Simulation summary

r2SCAN+rVV10 run on Cu2 Se3 Zr1 (space group P21/m, #11) finished: B/G ratio = 1.84, longitudinal sound velocity vL = 3.13 km/s, shear wave velocity = 1.76 km/s, mean acoustic wave velocity = 1.95 km/s, Debye temperature θD = 209 K, minimal lattice thermal conductivity (k_min) = 0.48 W/(m K)
r2SCAN meta-GGA run on Sb1 Sc1 Ti1 (space group I4/mmm, #139) (remark: metallic, and in good metals electrons carry most of the heat) finished: B/G ratio = 1.72, longitudinal sound velocity vL = 5.21 km/s, shear wave velocity = 2.98 km/s, mean acoustic wave velocity = 3.31 km/s, Debye temperature θD = 356 K, minimal lattice thermal conductivity (k_min) = 0.81 W/(m K)
r2SCAN+rVV10 run on Rb2CaYbBi2 (space group P-4m2) finished: B/G ratio = 1.96, longitudinal sound velocity vL = 2.43 km/s, shear wave velocity = 1.34 km/s, mean acoustic wave velocity = 1.49 km/s, Debye temperature θD = 128 K, minimal lattice thermal conductivity (k_min) = 0.24 W/(m K)
r2SCAN meta-GGA run on Ge3 Pt2 (space group Pnma, #62) (remark: metallic, and in good metals electrons carry most of the heat) finished: B/G ratio = 2.10, longitudinal sound velocity vL = 4.38 km/s, shear wave velocity = 2.37 km/s, mean acoustic wave velocity = 2.64 km/s, Debye temperature θD = 302 K, minimal lattice thermal conductivity (k_min) = 0.75 W/(m K)
r2SCAN+rVV10 run on Ba1 Cu1 Sc1 Se1 Te2 (space group Cmcm, #63) finished: B/G ratio = 1.64, longitudinal sound velocity vL = 3.94 km/s, shear wave velocity = 2.28 km/s, mean acoustic wave velocity = 2.53 km/s, Debye temperature θD = 251 K, minimal lattice thermal conductivity (k_min) = 0.53 W/(m K)
r2SCAN meta-GGA run on Ag5 Au4 Pt1 (space group P4/mmm, #123) (remark: metallic, and in good metals electrons carry most of the heat) finished: B/G ratio = 4.27, longitudinal sound velocity vL = 3.47 km/s, shear wave velocity = 1.47 km/s, mean acoustic wave velocity = 1.66 km/s, Debye temperature θD = 192 K, minimal lattice thermal conductivity (k_min) = 0.54 W/(m K)
r2SCAN meta-GGA run on C4 Cd1 N4 S4 Zn1 (space group I-4, #82) finished: B/G ratio = 1.96, longitudinal sound velocity vL = 2.46 km/s, shear wave velocity = 1.35 km/s, mean acoustic wave velocity = 1.51 km/s, Debye temperature θD = 165 K, minimal lattice thermal conductivity (k_min) = 0.39 W/(m K)
r2SCAN+rVV10 run on C6H7ClN2O2 (space group P-1, #2) finished: B/G ratio = 3.29, longitudinal sound velocity vL = 4.13 km/s, shear wave velocity = 1.92 km/s, mean acoustic wave velocity = 2.16 km/s, Debye temperature θD = 297 K, minimal lattice thermal conductivity (k_min) = 0.94 W/(m K)
r2SCAN meta-GGA run on Fe2Ni5Zn (space group I4/mmm) (remark: metallic, and in good metals electrons carry most of the heat) finished: B/G ratio = 2.35, longitudinal sound velocity vL = 5.80 km/s, shear wave velocity = 3.02 km/s, mean acoustic wave velocity = 3.38 km/s, Debye temperature θD = 452 K, minimal lattice thermal conductivity (k_min) = 1.3 W/(m K)
r2SCAN+U run on La1 O4 Sr1 V1 (space group I4mm, #107) finished: B/G ratio = 1.82, longitudinal sound velocity vL = 6.66 km/s, shear wave velocity = 3.75 km/s, mean acoustic wave velocity = 4.17 km/s, Debye temperature θD = 521 K, minimal lattice thermal conductivity (k_min) = 1.4 W/(m K)
r2SCAN+rVV10 run on Br2 Cl4 Hf1 K2 (space group C2/m, #12) finished: B/G ratio = 3.29, longitudinal sound velocity vL = 2.52 km/s, shear wave velocity = 1.17 km/s, mean acoustic wave velocity = 1.32 km/s, Debye temperature θD = 128 K, minimal lattice thermal conductivity (k_min) = 0.29 W/(m K)
r2SCAN meta-GGA run on Mg1 S4 Ta2 (space group Imm2, #44) finished: B/G ratio = 3.55, longitudinal sound velocity vL = 4.52 km/s, shear wave velocity = 2.04 km/s, mean acoustic wave velocity = 2.31 km/s, Debye temperature θD = 260 K, minimal lattice thermal conductivity (k_min) = 0.69 W/(m K)
r2SCAN meta-GGA run on Al1 Co2 Y1 Zr1 (space group Imm2, #44) (remark: metallic, and in good metals electrons carry most of the heat) finished: B/G ratio = 2.45, longitudinal sound velocity vL = 5.16 km/s, shear wave velocity = 2.66 km/s, mean acoustic wave velocity = 2.97 km/s, Debye temperature θD = 342 K, minimal lattice thermal conductivity (k_min) = 0.87 W/(m K)
r2SCAN meta-GGA run on NbRhZn2 (space group F-43m) (remark: metallic, and in good metals electrons carry most of the heat) finished: B/G ratio = 4.81, longitudinal sound velocity vL = 4.99 km/s, shear wave velocity = 2.01 km/s, mean acoustic wave velocity = 2.28 km/s, Debye temperature θD = 277 K, minimal lattice thermal conductivity (k_min) = 0.84 W/(m K)
r2SCAN meta-GGA run on K5La4Si4O16F (space group I-4) finished: B/G ratio = 2.30, longitudinal sound velocity vL = 5.77 km/s, shear wave velocity = 3.03 km/s, mean acoustic wave velocity = 3.39 km/s, Debye temperature θD = 414 K, minimal lattice thermal conductivity (k_min) = 1.1 W/(m K)
r2SCAN meta-GGA run on Ca2 Pd3 Pt1 (space group R-3m, #166) (remark: metallic, and in good metals electrons carry most of the heat) finished: B/G ratio = 2.50, longitudinal sound velocity vL = 4.48 km/s, shear wave velocity = 2.29 km/s, mean acoustic wave velocity = 2.57 km/s, Debye temperature θD = 288 K, minimal lattice thermal conductivity (k_min) = 0.71 W/(m K)
r2SCAN meta-GGA run on Ta4V2C3As3 (space group C2/c) (remark: metallic, and in good metals electrons carry most of the heat) finished: B/G ratio = 1.66, longitudinal sound velocity vL = 5.84 km/s, shear wave velocity = 3.38 km/s, mean acoustic wave velocity = 3.75 km/s, Debye temperature θD = 469 K, minimal lattice thermal conductivity (k_min) = 1.2 W/(m K)
r2SCAN meta-GGA run on ZnB9N (space group R-3m) finished: B/G ratio = 1.33, longitudinal sound velocity vL = 11.3 km/s, shear wave velocity = 6.92 km/s, mean acoustic wave velocity = 7.64 km/s, Debye temperature θD = 1147 K, minimal lattice thermal conductivity (k_min) = 3.6 W/(m K)
r2SCAN meta-GGA run on Pt5 Rh1 Y8 (space group I-4, #82) (remark: metallic, and in good metals electrons carry most of the heat) finished: B/G ratio = 4.87, longitudinal sound velocity vL = 3.51 km/s, shear wave velocity = 1.41 km/s, mean acoustic wave velocity = 1.60 km/s, Debye temperature θD = 166 K, minimal lattice thermal conductivity (k_min) = 0.43 W/(m K)
r2SCAN meta-GGA run on Ag1 Bi2 Zr6 (space group P-62m, #189) (remark: metallic, and in good metals electrons carry most of the heat) finished: B/G ratio = 2.12, longitudinal sound velocity vL = 4.55 km/s, shear wave velocity = 2.45 km/s, mean acoustic wave velocity = 2.73 km/s, Debye temperature θD = 286 K, minimal lattice thermal conductivity (k_min) = 0.65 W/(m K)
r2SCAN meta-GGA run on Ba1 Cu1 Rh1 (space group P-6m2, #187) (remark: metallic, and in good metals electrons carry most of the heat) finished: B/G ratio = 2.62, longitudinal sound velocity vL = 3.68 km/s, shear wave velocity = 1.85 km/s, mean acoustic wave velocity = 2.08 km/s, Debye temperature θD = 215 K, minimal lattice thermal conductivity (k_min) = 0.50 W/(m K)
r2SCAN meta-GGA run on B6 Cr1 Mn2 (space group Immm, #71) (remark: metallic, and in good metals electrons carry most of the heat) finished: B/G ratio = 1.34, longitudinal sound velocity vL = 10.7 km/s, shear wave velocity = 6.57 km/s, mean acoustic wave velocity = 7.25 km/s, Debye temperature θD = 1111 K, minimal lattice thermal conductivity (k_min) = 3.5 W/(m K)
r2SCAN meta-GGA run on Sc6 Si1 Te2 (space group Pnma, #62) (remark: metallic, and in good metals electrons carry most of the heat) finished: B/G ratio = 1.49, longitudinal sound velocity vL = 5.63 km/s, shear wave velocity = 3.35 km/s, mean acoustic wave velocity = 3.71 km/s, Debye temperature θD = 389 K, minimal lattice thermal conductivity (k_min) = 0.85 W/(m K)
r2SCAN+rVV10 run on C10H2N4O8Pb3 (space group C2/c, #15) finished: B/G ratio = 1.89, longitudinal sound velocity vL = 3.05 km/s, shear wave velocity = 1.70 km/s, mean acoustic wave velocity = 1.89 km/s, Debye temperature θD = 240 K, minimal lattice thermal conductivity (k_min) = 0.65 W/(m K)
r2SCAN meta-GGA run on Ho1 Pd1 Tl1 (space group P-62m, #189) (remark: metallic, and in good metals electrons carry most of the heat) finished: B/G ratio = 3.27, longitudinal sound velocity vL = 3.32 km/s, shear wave velocity = 1.55 km/s, mean acoustic wave velocity = 1.74 km/s, Debye temperature θD = 186 K, minimal lattice thermal conductivity (k_min) = 0.46 W/(m K)
r2SCAN+rVV10 run on Sm(NO3)3·6H2O (space group P-1, #2) finished: B/G ratio = 3.19, longitudinal sound velocity vL = 3.51 km/s, shear wave velocity = 1.65 km/s, mean acoustic wave velocity = 1.86 km/s, Debye temperature θD = 262 K, minimal lattice thermal conductivity (k_min) = 0.85 W/(m K)
r2SCAN meta-GGA run on O7 Sr2 Ta2 (space group Fd-3m, #227) finished: B/G ratio = 1.60, longitudinal sound velocity vL = 6.55 km/s, shear wave velocity = 3.82 km/s, mean acoustic wave velocity = 4.24 km/s, Debye temperature θD = 528 K, minimal lattice thermal conductivity (k_min) = 1.4 W/(m K)
r2SCAN+rVV10 run on C6H8Na2O11S2 (space group P-1, #2) finished: B/G ratio = 2.12, longitudinal sound velocity vL = 4.54 km/s, shear wave velocity = 2.44 km/s, mean acoustic wave velocity = 2.73 km/s, Debye temperature θD = 382 K, minimal lattice thermal conductivity (k_min) = 1.2 W/(m K)
r2SCAN meta-GGA run on Ga2 Ni3 S2 (space group R-3m, #166) (remark: metallic, and in good metals electrons carry most of the heat) finished: B/G ratio = 2.27, longitudinal sound velocity vL = 4.86 km/s, shear wave velocity = 2.56 km/s, mean acoustic wave velocity = 2.86 km/s, Debye temperature θD = 353 K, minimal lattice thermal conductivity (k_min) = 0.95 W/(m K)
r2SCAN+U run on AlMoO(PO4)2 (space group P4/ncc) finished: B/G ratio = 0.94, longitudinal sound velocity vL = 4.97 km/s, shear wave velocity = 3.29 km/s, mean acoustic wave velocity = 3.60 km/s, Debye temperature θD = 456 K, minimal lattice thermal conductivity (k_min) = 1.2 W/(m K)
r2SCAN meta-GGA run on Al1 Fe3 Sc2 (space group P63/mmc, #194) (remark: metallic, and in good metals electrons carry most of the heat) finished: B/G ratio = 1.53, longitudinal sound velocity vL = 6.12 km/s, shear wave velocity = 3.61 km/s, mean acoustic wave velocity = 4.00 km/s, Debye temperature θD = 480 K, minimal lattice thermal conductivity (k_min) = 1.2 W/(m K)
r2SCAN meta-GGA run on As4 Ca2 Cu1 Ni3 (space group P-4m2, #115) (remark: metallic, and in good metals electrons carry most of the heat) finished: B/G ratio = 2.39, longitudinal sound velocity vL = 5.11 km/s, shear wave velocity = 2.65 km/s, mean acoustic wave velocity = 2.96 km/s, Debye temperature θD = 346 K, minimal lattice thermal conductivity (k_min) = 0.89 W/(m K)